| Compound | Space group | Method | ab-plane electron-phonon resistivity at 300 K [micro-ohm cm] | Phonon-limited resistivity along the c axis at 300 K [micro-ohm cm] | Electron-phonon mass enhancement parameter λ | 300 K electron mean free path [nm] |
|---|---|---|---|---|---|---|
| YTi2Ga4 | I4/mmm | PBEsol | 59.34 | 25.37 | 0.409 | 4.400 |